cubic ordered Si0.625Ge0.375 (space group No. 215), Ga-on-Si substitution (next to 3 Ge and 1 Si), sublattice concentration 1/20 by DFT (LDA) → calculated widest DOS gap near the Fermi level EF 0.290 eV, calculated occupied-unoccupied gap 0.000 eV
rhombohedral ordered AlP0.5Sb0.5 (space group No. 160), neutral Sb-on-Al antisite defect (next to 3 P and 1 Sb), supercell size: 28 atoms by vdW-DF-cx → calculated widest DOS gap near the Fermi level EF 0.532 eV, calculated occupied-unoccupied gap 0.532 eV